Calculated properties

Within RPBE//rev-vdW-DF2, RhCl(CO)2_ad on the RhAl(110) facet terminated by both Al and Rh and already bearing Cl adatoms at an areal density of 5.9 nm⁻² (simulation cell of 1.01 nm² in the surface plane) (remark: the same calculation in rev-vdW-DF2 missed its lab check on clean surfaces; an adsorbed state may be short-lived; it may split as it lands) is found to have an adsorption energy relative to that on the clean surface (positive = destabilized) of 1.65 eV. Within r2SCAN+rVV10//rev-vdW-DF2, MoOF4 on Si/Mo(110) at an Si precoverage of 10.7 atoms/nm² (simulation cell of 1.12 nm² in the surface plane) (remark: the same calculation in rev-vdW-DF2 missed its lab check on clean surfaces; it may split as it lands; it binds differently on the clean surface) is found to have an adsorption energy relative to that on the clean surface (positive = destabilized) of 2.98 eV. Ru(chd)(CO)3 adsorbed on Ru(10-15) precovered with 11.8 H per nm² (1.69 nm² cell, chd: 1,3-cyclohexadiene) was studied in r2SCAN+rVV10//rev-vdW-DF2 (remark: the same calculation in rev-vdW-DF2 missed its lab check on clean surfaces; an adsorbed state may be short-lived; it may split as it lands; it binds differently on the clean surface), where its adsorption energy relative to that on the clean surface (positive = destabilized) equals 2.18 eV. SiHCl3 adsorbate on tetragonal MoSi2(112) (Si termination) precovered with (CH3)3CN at 2.4 nm⁻² (simulation cell of 1.65 nm² in the surface plane) was studied in optB88-vdW//rev-vdW-DF2 (remark: the same calculation in rev-vdW-DF2 missed its lab check on clean surfaces; the clean surface's cell may differ in width), where its adsorption energy relative to that on the clean surface (positive = destabilized) equals -0.01 eV. SiH3CH3 adsorbed on Co/Si-terminated CoSi(100) precovered with 1.9 (Cp) per nm² (1.56 nm² cell) was studied in r2SCAN+rVV10//rev-vdW-DF2 (remark: the same calculation in rev-vdW-DF2 missed its lab check on clean surfaces; it may split as it lands; the slab's lower magnetic state isn't used; the clean surface's cell may differ in width), where its adsorption energy relative to that on the clean surface (positive = destabilized) equals 0.05 eV. Within RPBE//rev-vdW-DF2, CH3CH2OH/Rh(111) (methylcyclopentadienyl precoverage 1.9 nm⁻²) (simulation cell of 1.57 nm² in the surface plane) (remark: the same calculation in rev-vdW-DF2 missed its lab check on clean surfaces; the clean surface's cell may differ in width; it binds differently on the clean surface) is found to have an adsorption energy relative to that on the clean surface (positive = destabilized) of 0.25 eV. SiH3Cl adsorbed on the N(CH3)2-precovered, Si-terminated C54-TiSi2(111) surface (3.7 N(CH3)2/nm²) (simulation cell of 1.36 nm² in the surface plane) was studied in RPBE//rev-vdW-DF2 (remark: the same calculation in rev-vdW-DF2 missed its lab check on clean surfaces; an adsorbed state may be short-lived; it may split as it lands; a pose with a barely broken bond is lower), where its adsorption energy relative to that on the clean surface (positive = destabilized) equals 0.04 eV. N2O adsorbed on Ir(111) precovered with 1.9 hfac per nm² (1.61 nm² cell, hfac: hexafluoroacetylacetonate) was studied in optB88-vdW//rev-vdW-DF2 (remark: the same calculation in rev-vdW-DF2 missed its lab check on clean surfaces; the clean surface's cell may differ in width), where its adsorption energy relative to that on the clean surface (positive = destabilized) equals 0.12 eV. SiH2I adsorbed on Si-terminated CoSi2(111) precovered with 1.3 iPr-amd per nm² (1.49 nm² cell, iPr-amd: N,N'-diisopropylacetamidinate) was studied in r2SCAN+rVV10//rev-vdW-DF2 (remark: the same calculation in rev-vdW-DF2 missed its lab check on clean surfaces; the clean surface's cell may differ in width), where its adsorption energy relative to that on the clean surface (positive = destabilized) equals -0.13 eV. Within r2SCAN+rVV10//rev-vdW-DF2, adsorbed SiHCl3 on Si-terminated NbSi2(10-12) carrying 11.7 pre-adsorbed F per nm² (simulation cell of 1.53 nm² in the surface plane) (remark: the same calculation in rev-vdW-DF2 missed its lab check on clean surfaces; the surface itself rearranges; the layer rearranges into a lower form than its reference; an adsorbed state may be short-lived; may include a further rebuilding of the surface) is found to have an adsorption energy relative to that on the clean surface (positive = destabilized) of 0.00 eV. adsorbed SiH2Cl2 on Si-terminated Mo3Si(110) carrying 17.7 pre-adsorbed Mo per nm² (simulation cell of 1.35 nm² in the surface plane) was studied in rev-vdW-DF2 (remark: this method missed its lab check on clean surfaces; an adsorbed state may be short-lived; it may split as it lands; it binds differently on the clean surface), where its adsorption energy relative to that on the clean surface (positive = destabilized) equals 0.35 eV. Within r2SCAN+rVV10//rev-vdW-DF2, TaBr5 adsorbed on Si-terminated TaSi2(10-12) precovered with 6.5 I per nm² (1.53 nm² cell) (remark: the same calculation in rev-vdW-DF2 missed its lab check on clean surfaces; the surface itself rearranges; an adsorbed state may be short-lived; the search may have missed a lower arrangement of the layer; the clean surface was searched harder than the layer; it binds differently on the clean surface) is found to have an adsorption energy relative to that on the clean surface (positive = destabilized) of 1.49 eV. Within optB88-vdW//rev-vdW-DF2, SiHCl3 adsorbed on Si-terminated IrSi(011) (axes b < a < c) with 19.1 Ir per nm² adsorbed beforehand (simulation cell of 1.57 nm² in the surface plane) (remark: the same calculation in rev-vdW-DF2 missed its lab check on clean surfaces; the surface itself rearranges; it may split as it lands; it binds differently on the clean surface) is found to have an adsorption energy relative to that on the clean surface (positive = destabilized) of -0.19 eV. Within optB88-vdW//rev-vdW-DF2, Al(CH3CH(CH2)CH3)3 adsorbed on Al/Ni-terminated NiAl(110) precovered with 1.8 dmap per nm² (1.64 nm² cell, dmap: 1-dimethylamino-2-propoxide) (remark: the same calculation in rev-vdW-DF2 missed its lab check on clean surfaces; an adsorbed state may be short-lived; the clean surface was searched harder than the layer; it binds differently on the clean surface) is found to have an adsorption energy relative to that on the clean surface (positive = destabilized) of 0.37 eV. Within r2SCAN+rVV10//rev-vdW-DF2, Si2H6 adsorbed on silicon-terminated RhSi(011) with the MnP structure (lattice axes b < a < c) and a precoverage of 12.6 Si per nm² (simulation cell of 1.58 nm² in the surface plane) (remark: the same calculation in rev-vdW-DF2 missed its lab check on clean surfaces; an adsorbed state may be short-lived; the search may have missed a lower arrangement of the layer; the clean surface was searched harder than the layer; it binds differently on the clean surface) is found to have an adsorption energy relative to that on the clean surface (positive = destabilized) of 0.62 eV. CoCl on the Al/Co-terminated CoAl(110) surface at an initial Co adatom coverage of 17.6 nm⁻² (simulation cell of 0.91 nm² in the surface plane) was studied in RPBE//rev-vdW-DF2 (remark: the same calculation in rev-vdW-DF2 missed its lab check on clean surfaces; may include the slab's own magnetism; an adsorbed state may be short-lived; the program warned about an electronic state), where its adsorption energy relative to that on the clean surface (positive = destabilized) equals 0.18 eV.